{"compound": "Sc4N2S3", "space_group": "C2/m", "method": "r2SCAN", "magnetic moment per atom [μ_B/atom]": 0.00}
{"compound": "ZnMnO(AsO4)", "space_group": "Pnma", "method": "r2SCAN+U", "magnetic moment per atom [μ_B/atom]": 0.50}
{"compound": "AgMnF6", "space_group": "P-1", "method": "r2SCAN+U", "magnetic moment per atom [μ_B/atom]": 0.25}
{"compound": "TlGeI3", "space_group": "Pnma", "method": "r2SCAN+rVV10", "magnetic moment per atom [μ_B/atom]": 0.00}
{"compound": "Ag18PdN6Se5O18", "space_group": "P1", "method": "r2SCAN", "magnetic moment per atom [μ_B/atom]": 0.00}
{"compound": "Ti2Ta3Mo4", "space_group": "I4/mmm", "method": "r2SCAN", "magnetic moment per atom [μ_B/atom]": 0.00}
{"compound": "Rh2HfSi", "space_group": "Fm-3m", "method": "r2SCAN", "magnetic moment per atom [μ_B/atom]": 0.00}
{"compound": "Zr4PSe5", "space_group": "C2/m", "method": "r2SCAN+rVV10", "magnetic moment per atom [μ_B/atom]": 0.00}
{"compound": "Hg3BeSe4", "space_group": "I-42m", "method": "r2SCAN+rVV10", "magnetic moment per atom [μ_B/atom]": 0.00}
{"compound": "Lu2UO6", "space_group": "Immm", "method": "r2SCAN", "magnetic moment per atom [μ_B/atom]": 0.00}
{"compound": "ZnHfN2", "space_group": "P3m1", "method": "r2SCAN+rVV10", "magnetic moment per atom [μ_B/atom]": 0.00}
{"compound": "Mg2ZnTe3", "space_group": "Cc", "method": "HSE06", "magnetic moment per atom [μ_B/atom]": 0.00}
{"compound": "LuFe2", "space_group": "P63/mmc", "experiment": "LuFe2 (C15, Fd-3m): saturation moment per atom = 0.99 μB", "method": "r2SCAN", "magnetic moment per atom [μ_B/atom]": 1.28}
{"compound": "Pb6O(BO3)3Br", "space_group": "Pbcm", "method": "r2SCAN+rVV10", "magnetic moment per atom [μ_B/atom]": 0.00}
{"compound": "Hf2TaN4", "space_group": "Fd-3m", "method": "r2SCAN", "magnetic moment per atom [μ_B/atom]": 0.00}
{"compound": "MnSn2Br6", "space_group": "C2/m", "method": "r2SCAN+rVV10", "remark": "the magnetic order is undecided", "magnetic moment per atom [μ_B/atom]": 0.56}
{"compound": "CrPd6Te2", "space_group": "I-4m2", "method": "r2SCAN", "magnetic moment per atom [μ_B/atom]": 0.00}
{"compound": "CdZn7Ni8O16", "space_group": "R-3m", "method": "r2SCAN+U", "magnetic moment per atom [μ_B/atom]": 0.00}
{"compound": "Tb32BePo31", "space_group": "Pm-3m", "method": "r2SCAN+rVV10", "remark": "4f moments left out", "magnetic moment per atom [μ_B/atom]": 0.00}
{"compound": "BaSiP2", "space_group": "I-42d", "method": "r2SCAN", "magnetic moment per atom [μ_B/atom]": 0.00}
{"compound": "CsGdZnTe3", "space_group": "Cmcm", "method": "r2SCAN+rVV10", "magnetic moment per atom [μ_B/atom]": 0.00}
{"compound": "GdIr2Ga2", "space_group": "P4/nmm", "method": "r2SCAN", "remark": "the magnetic order is undecided", "magnetic moment per atom [μ_B/atom]": 0.00}
{"compound": "HfTiRe", "space_group": "Imma", "method": "r2SCAN", "magnetic moment per atom [μ_B/atom]": 0.00}
{"compound": "Zr3C2H", "space_group": "P-3m1", "method": "r2SCAN", "remark": "the magnetic order is undecided", "magnetic moment per atom [μ_B/atom]": 0.10}